Simulation summary

We ran r²SCAN + T-matrix and Boltzmann transport on In on Si's site in 3C-SiC (F-43m) (charge -1, no free-carrier scattering, 1e20 defects/cm³) (remark: this method missed its lab check on dopants that give free carriers; the defect's scattering is probably a little low; may not be converged in the phonon mesh) and found that its decrease in the lattice contribution to the thermal conductivity at 300 K is 58 % and its 300 K thermal resistivity rise due to defects is 2.8 m K/kW.